First-principles data

rev-vdW-DF2 run on reaction CCHCHCHCHC* → 2 CHCHC* on Si/Ti-terminated C54-TiSi2(131) (axes a < b < c) (remark: not checked against measurements) finished: reaction energy (each species adsorbed separately) = -0.20 eV